According to rev-vdW-DF2, Mg_3 cluster on the clean m-HfO₂(1̄11) surface (lowest form found, unreacted with the surface) (remark: the same calculation in r2SCAN+rVV10 missed its lab check) has an energy per atom relative to the bulk metal of 0.45 eV and a binding energy per atom against free atoms (positive if bound) of 0.92 eV.